At the hybrid DFT (HSE06) level, CuNi$_{3}$Sn$_{3}$ (space group #8) shows a calculated energy gap of 0.00 eV.